First-principles data

Compound & System & Theory & Remark & Enthalpy at 298 K with respect to the infinitely separated reactants [kJ/mol] \\
\hline
the reactant complex of the gas-phase insertion MoOCl4 + GeH2 → MoO(GeH2Cl)Cl3 & singlet & ωB97M-V//ωB97X-D3(BJ) & not checked against measurements & -76.6 \\
post-reaction complex of the ligand exchange IrCl(CO)3 + Al(C2H5)3 → Ir(C2H5)(CO)3 + Al(C2H5)2Cl in the gas phase & singlet & PW6B95-D3(BJ)//ωB97X-D3(BJ) & not checked against measurements & -141.3 \\
product adduct Ti(CH3CH(CH3)O)3(CH3O)···CH3CH(CH3)OH of the gas-phase protolysis of Ti(CH3CH(CH3)O)4 by CH3OH & singlet & PW6B95-D3(BJ)//ωB97X-D3(BJ) & not checked against measurements & -35.9 \\
intermediate in the gas-phase exchange of ligands between WH(O)F3 and BH3 to give WH2(O)F2 and BH2F & singlet, with both the old and the new bonds & PW6B95-D3(BJ)//ωB97X-D3(BJ) (ωB97X-V for some structures) & not checked against measurements & -64.6 \\
reactant complex of the gas-phase abstraction SiH(N(CH3)2)3 + Br → Si(N(CH3)2)3 + HBr & doublet & PBE0-D3(BJ)//ωB97X-D3(BJ) & not checked against measurements & -66.3 \\
initial complex formed between WO(NH2)2Cl2 and NH3 in the gas phase before protolytic cleavage to WO(NH2)3Cl and HCl & singlet & PBE0-D3(BJ)//ωB97X-D3(BJ) & not checked against measurements & -71.9 \\
intermediate of the vapour-phase ligand exchange MoCl5 + Al(N(CH3)2)3 -> Mo(N(CH3)2)Cl4 + Al(N(CH3)2)2Cl & doublet, with both the old and the new bonds & r²SCAN-D4//ωB97X-D3(BJ) (ωB97X-V for some structures) & not checked against measurements & -159.6 \\
product complex of the gas-phase protolysis Rh(acac)(cod) + (CH3)3CNH2 → Rh((CH3)3CNH)(cod) + Hacac & singlet; Hacac: acetylacetone (enol), acac: acetylacetonate, cod: 1,5-cyclooctadiene & PW6B95-D3(BJ)//ωB97X-D3(BJ) & not checked against measurements & 107.5 \\
reactant complex of the gas-phase reaction Hf(CH3)2Cp2 + HOSiH2OSiH2OH → Hf(OSiH2OSiH2OH)(CH3)Cp2 + CH4 & singlet; path: direct proton transfer from the second OH; second reactant: a molecular model of a pair of neighbouring silanols; surface modeled: silica & ωB97M-V//ωB97X-D3(BJ) & not checked against measurements & -28.7 \\
the reactant complex of the gas-phase protolysis Sn(NH2)Cl3 + NH3 → Sn(NH2)2Cl2 + HCl & singlet & r²SCAN-D4//ωB97X-D3(BJ) & not checked against measurements & -59.7 \\
the reactant complex of the gas-phase protolysis WHCp2I + HI → WCp2I2 + H2 & singlet & PW6B95-D3(BJ)//ωB97X-D3(BJ) & not checked against measurements & -23.0 \\
entrance-channel complex of the gas-phase GaF3 + Si2Cl6 → Ga(SiCl3)F2 + SiCl3F silylation & singlet & ωB97M-V//ωB97X-D3(BJ) & not checked against measurements & -50.6 \\
the product complex of the gas-phase ligand exchange Sn(CH3)4 + AlCl3 → Sn(CH3)3Cl + Al(CH3)Cl2 & singlet & r²SCAN-D4//ωB97X-D3(BJ) & not checked against measurements & -68.8 \\
an intermediate of the gas-phase reaction Ru(C2H5)Cp(CO)2 + HOSiH2OSiH2OH → Ru(OSiH2OSiH2OH)Cp(CO)2 + C2H6 & singlet, whose only reacting bonds are the old Ru-C and the old H-O and the new H-C; path: proton relay through the neighboring OH; second reactant: a molecular model of a pair of neighbouring silanols; surface modeled: silica & PW6B95-D3(BJ)//ωB97X-D3(BJ) & not checked against measurements & 113.8 \\
the reactant complex of the gas-phase abstraction Ir(MeCp)(chd) + F → Ir(cyclo[CH2CHCHCHCHCH])(MeCp) + HF & doublet; chd: 1,3-cyclohexadiene & ωB97M-V//ωB97X-D3(BJ) & not checked against measurements & -218.4 \\
reactant complex of the gas-phase abstraction Ru(cod)(CO)3 + NH2 → Ru(cyclo[CH2CH2CHCHCH2CHCHCH])(CO)3 + NH3 & doublet; cod: 1,5-cyclooctadiene & PBE0-D3(BJ)//ωB97X-D3(BJ) & not checked against measurements & -11.0 \\
prereaction complex for the ligand exchange HfH2F2(g) + BH3(g) → HfH3F(g) + BH2F(g) & singlet & r²SCAN-D4//ωB97X-D3(BJ) & not checked against measurements & -233.4 \\
post-reaction complex of the ligand exchange InF3 + SiCl(CH3)3 → InClF2 + SiF(CH3)3 in the gas phase & singlet & PBE0-D3(BJ)//ωB97X-D3(BJ) & not checked against measurements & -171.0 \\
intermediate of the gas-phase ligand exchange Pt(CH3)3Cp + AlCl3 → Pt(CH3)3Cl + AlCpCl2 & singlet, with both the old and the new bonds & PBE0-D3(BJ)//ωB97X-D3(BJ) & not checked against measurements & -96.1 \\
initial complex formed between Hf(NH2)Cl3 and NH3 in the gas phase before protolytic cleavage to Hf(NH2)2Cl2 and HCl & singlet & ωB97M-V//ωB97X-D3(BJ) & not checked against measurements & -93.3 \\
post-reaction complex of the ligand exchange HfH2F2 + SiH4 → HfH3F + SiH3F in the gas phase & singlet & PBE0-D3(BJ)//ωB97X-D3(BJ) & not checked against measurements & 79.0 \\
post-reaction adduct of the gas-phase exchange reaction Ti(CH3)Cl3 + Al(N(CH3)2)3 → Ti(N(CH3)2)(CH3)Cl2 + Al(N(CH3)2)2Cl & singlet & PBE0-D3(BJ)//ωB97X-D3(BJ) & not checked against measurements & -175.3 \\
reactant complex for gas-phase oxidative addition of CH3CH2I to CoCl2 to give Co(C2H5)Cl2I & quartet & r²SCAN-D4//ωB97X-D3(BJ) & not checked against measurements & -68.6 \\
pre-reaction complex of the gas-phase protonolysis SnCl2 + CH3CH(CH3)OH → Sn(CH3CH(CH3)O)Cl + HCl & singlet & PBE0-D3(BJ)//ωB97X-D3(BJ) & not checked against measurements & -77.6 \\
post-reaction complex of the ligand exchange ZrCl4 + Ga(CH3)3 → Zr(CH3)Cl3 + Ga(CH3)2Cl in the gas phase & singlet & ωB97M-V//ωB97X-D3(BJ) & not checked against measurements & -50.6 \\
post-reaction complex of the ligand exchange RuCl4 + Al(C2H5)3 → Ru(C2H5)Cl3 + Al(C2H5)2Cl in the gas phase & singlet & PW6B95-D3(BJ)//ωB97X-D3(BJ) & not checked against measurements; a ground state's spin is unsure & -262.9 \\
reactant complex of the gas-phase protolysis Ir(EtCp)(CO)2 + HCOOH → Ir(HCOO)(CO)2 + EtCpH & singlet; EtCpH: 1-ethylcyclopentadiene & r²SCAN-D4//ωB97X-D3(BJ) & not checked against measurements & -37.4 \\
post-reaction complex of the ligand exchange TaHI4 + AlH3 → TaH2I3 + AlH2I in the gas phase & singlet & PW6B95-D3(BJ)//ωB97X-D3(BJ) & not checked against measurements & -136.8 \\
the reactant complex of the gas-phase protolysis RhF6 + HN(CH3)2 → Rh(N(CH3)2)F5 + HF & quartet & PW6B95-D3(BJ)//ωB97X-D3(BJ) & not checked against measurements & -262.3 \\
product complex of the gas-phase protolysis MnCp2 + HBr → MnCpBr + CpH & sextet & r²SCAN-D4//ωB97X-D3(BJ) & not checked against measurements; a ground state's spin is unsure & -100.4 \\
reactant complex of the gas-phase abstraction TiCpCl3 + SiCl3 → TiCpCl2 + SiCl4 & doublet & ωB97M-V//ωB97X-D3(BJ) & not checked against measurements & -21.4 \\
initial complex formed between Sn(CH3)F3 and HF in the gas phase before protolytic cleavage to SnF4 and CH4 & singlet & PBE0-D3(BJ)//ωB97X-D3(BJ) & not checked against measurements & -27.6 \\